{"formula": "SrCa2PN", "sg": "P4/mmm", "xc": "r²SCAN", "VB1–VB2 splitting [eV]": 0.16}